Computed values

## Gd1 Sc1 Si1 (1 0 0) surface (I4/mmm), thickness t = 4.2 Å
PBEsol+SOC results
specific surface energy: 1.26 J/m2